Computed values

| formula | space group | functional | DOS near EF (about ±0.4 eV) [states/eV per atom] |
|---|---|---|---|
| Ag1 Au6 Sn5 | Pm | SOGGA | 0.368 |